Simulation summary

an Ru adatom on Ru(10-10) was studied in transition-state theory on r²SCAN+rVV10 with PBEsol's prefactor (remark: this method missed its lab check on barriers; functionals disagree on its spin; the slab's magnetism may be an artefact), where its single-path hopping rate in the second most favorable direction at 25 °C equals 5.1e-11 s⁻¹, its single-path hopping rate in the second most favorable direction at 100 °C equals 1.7e-06 s⁻¹, its single-path hopping rate in the second most favorable direction at 250 °C equals 0.25 s⁻¹ and its single-path hopping rate in the second most favorable direction at 400 °C equals 190 s⁻¹.
a rearranged form of bare monoclinic HfO2(001), after replacing 11.4 O per nm² by S (1.05 nm² cell) was studied in HSE06//r²SCAN+rVV10 (remark: a rebuilt layer, which a real surface needn't reach), where its shift of the vacuum level from the unmodified surface, relative to the potential deep in the slab equals 0.35 eV.
the aqueous-phase ligand exchange between [Ge(OH)4] and C3H6O3 yielding [Ge(C3H4O3)(OH)2(H2O)] + H2O (ligand, in any protonation state: L-lactate) was studied in PBE0-D3(BJ)/SMD//B3LYP-D4 with no outer waters (remark: not checked against measurements, and ωB97M-V/SMD's mean absolute error on binding constants is 8.1 log units), where its log_10 K (25 °C) equals -1.1.
Within DD-PBE0, amorphous InGaZnO4 with an O vacancy, quenched at a rate of 270 K/ps (Fermi level at the conduction band minimum, against ½O2) (remark: a learned potential made the glass; not checked against measurements) is found to have a σ(E_f) over sites, q = +2 of 0.74 eV.